Within r2SCAN+rVV10, H2 adsorbed on a full inhibitor layer of pyrrole (bound by pyrrole → C4H4N* + ½ H2; 4.0 per nm²) on clean (111) facet of Cu (surface cell area 1.48 nm²) is found to have a μ_cell(after adsorption) − μ_cell(before adsorption), positive for the positive end outward of -0.01 e Å, a Φ(with adsorbate) − Φ(without adsorbate) of 0.01 eV, a ZPE correction to the adsorption energy of 0.04 eV and a harmonic adsorption entropy at 250 °C and 1 bar of -58 J/(mol K). N,N-dimethylaniline adsorbed on clean (110) facet of W (surface cell area 1.13 nm²) was studied in r2SCAN+rVV10, where its μ_cell(after adsorption) − μ_cell(before adsorption), positive for the positive end outward equals 0.90 e Å, its Φ(with adsorbate) − Φ(without adsorbate) equals -1.45 eV, its ZPE correction to the adsorption energy equals -0.08 eV and its harmonic adsorption entropy at 250 °C and 1 bar equals -238 J/(mol K). Within r2SCAN+rVV10, H2 adsorbed on a full inhibitor layer of hexafluoroacetylacetone (enol) (bound by Hhfac + OH* → C5HO2F6* + H2O; 0.7 per nm²) on methylated a-SiO2 representing SiOCH, with surface densities of 2.8 nm⁻² for Si-CH3 and 1.4 nm⁻² for OH (surface cell area 1.45 nm²) (remark: one patch of a glass that a learned potential made; the slab may have a lower form) is found to have a μ_cell(after adsorption) − μ_cell(before adsorption), positive for the positive end outward of 0.00 e Å, a ZPE correction to the adsorption energy of 0.04 eV and a harmonic adsorption entropy at 250 °C and 1 bar of -61 J/(mol K). Pentanenitrile adsorbed on amorphous HfO2 film surface with an areal OH density of 6.7/nm² (surface cell area 1.19 nm²) was studied in r2SCAN+rVV10 (remark: one patch of a glass that a learned potential made), where its μ_cell(after adsorption) − μ_cell(before adsorption), positive for the positive end outward equals 0.37 e Å, its ZPE correction to the adsorption energy equals 0.04 eV and its harmonic adsorption entropy at 250 °C and 1 bar equals -184 J/(mol K). Mo(CO)6 adsorbed on β-Si3N4(0001) with 6.0 OH/nm² and 6.0 NH/nm² (surface cell area 1.50 nm²) was studied in r2SCAN+rVV10 (remark: the slab has a lower form), where its μ_cell(after adsorption) − μ_cell(before adsorption), positive for the positive end outward equals 0.14 e Å, its ZPE correction to the adsorption energy equals 0.02 eV and its harmonic adsorption entropy at 250 °C and 1 bar equals -176 J/(mol K). RuO4 adsorbed on Cu2O(100) with 5.6 bridging OH per 100 Å² (model for the native oxide on copper) (surface cell area 1.43 nm²) was studied in r2SCAN+rVV10 (remark: an electron probably moves on adsorption), where its μ_cell(after adsorption) − μ_cell(before adsorption), positive for the positive end outward equals -0.47 e Å, its ZPE correction to the adsorption energy equals -0.02 eV and its harmonic adsorption entropy at 250 °C and 1 bar equals -153 J/(mol K). Within r2SCAN+rVV10, MoO2Cl2 adsorbed on clean (10-10) facet of Ru (surface cell area 0.92 nm²) (remark: r2SCAN+rVV10's magnetism here may be an artefact) is found to have a μ_cell(after adsorption) − μ_cell(before adsorption), positive for the positive end outward of -0.06 e Å, a Φ(with adsorbate) − Φ(without adsorbate) of 0.12 eV, a ZPE correction to the adsorption energy of -0.02 eV and a harmonic adsorption entropy at 250 °C and 1 bar of -191 J/(mol K). Dicarbonyl(methylcyclopentadienyl)(nitrosyl)molybdenum adsorbed on TiN(111) with θ(O) = 1 at the next N sites and θ(H) = 1/3 on top of the O (surface cell area 0.93 nm²) was studied in r2SCAN+rVV10, where its μ_cell(after adsorption) − μ_cell(before adsorption), positive for the positive end outward equals 0.06 e Å, its Φ(with adsorbate) − Φ(without adsorbate) equals -0.12 eV, its ZPE correction to the adsorption energy equals 0.03 eV and its harmonic adsorption entropy at 250 °C and 1 bar equals -195 J/(mol K). SiCl4 adsorbed on amorphous Al2O3 film surface with an areal OH density of 7.2/nm² (surface cell area 1.11 nm²) was studied in r2SCAN+rVV10 (remark: includes a surface proton's move; one patch of a glass that a learned potential made; the slab has a lower form), where its μ_cell(after adsorption) − μ_cell(before adsorption), positive for the positive end outward equals -0.43 e Å, its ZPE correction to the adsorption energy equals 0.08 eV and its harmonic adsorption entropy at 250 °C and 1 bar equals -171 J/(mol K). Within r2SCAN+rVV10, dicarbonyl(methylcyclopentadienyl)(nitrosyl)molybdenum adsorbed on bare C54 TiSi2(001) surface (surface cell area 1.57 nm²) (remark: the adsorbed molecule has a nearly broken bond; the slab has a lower form) is found to have a μ_cell(after adsorption) − μ_cell(before adsorption), positive for the positive end outward of 0.08 e Å, a Φ(with adsorbate) − Φ(without adsorbate) of -0.11 eV, a ZPE correction to the adsorption energy of 0.00 eV and a harmonic adsorption entropy at 250 °C and 1 bar of -273 J/(mol K). Within r2SCAN+rVV10, aniline adsorbed on bare RuO2(110) (1.18 nm² cell) (remark: r2SCAN+rVV10's magnetism here may be an artefact) is found to have a μ_cell(after adsorption) − μ_cell(before adsorption), positive for the positive end outward of 0.65 e Å, a Φ(with adsorbate) − Φ(without adsorbate) of -0.99 eV, a ZPE correction to the adsorption energy of 0.09 eV and a harmonic adsorption entropy at 250 °C and 1 bar of -201 J/(mol K).